Calculated properties

* zircon-type ZrSiO₄, P–vacancy complex (P_{Si}–V_{Zr}), C1 geometry, q = -1: PBEsol at r²SCAN's lattice mean P–O distance (defect P to 2 O neighbours) 1.517 Å, length of the defect's O-O bond 1.473 Å